Computed values

crystal & case & method & remark & C_Q(¹⁷O) [MHz] \\
\hline
amorphous In-Ga oxide (In:Ga = 1:2) & O atom (bonded to 2 In and 1 Ga; 3.29 Å from the defect) at interstitial H (charge -1; as a hydroxyl; nearest metals In at 2.6 Å, In at 2.7 Å, Ga at 2.9 Å, Ga at 3.0 Å and Ga at 3.2 Å) & HSE06 on r2SCAN geometries & such values missed their lab check; a learned potential made the glass; metals trap two of the electrons, and in HSE06 such forms are almost never as stable as charge +1; includes a lasting rearrangement of the glass & 6.18 \\